{"formula": "clean (110)-oriented RuAl surface", "case": "surface Ru atom (bonded to 6 Al and 4 Ru, and to 2 C of the adsorbate; 0.2 Å above the adsorbate-free surface's top heavy atom) beside intact adsorbed W(CO)6, 1.00 nm⁻² coverage", "xc": "r2SCAN ΔSCF on r2SCAN+rVV10 geometries", "remark": "its lab check passed, but had no case like this; at best metastable, as a reacted form is lower", "ruthenium 3d5/2 core-electron binding energy shift (ΔCEBE) from the same level in the substrate [eV]": 0.58, "initial-state component of the Ru 3d5/2 binding energy shift with respect to the substrate line [eV]": 0.51, "Ru 3d5/2 XPS shift due to final-state effects, measured from the substrate's own peak [eV]": 0.07}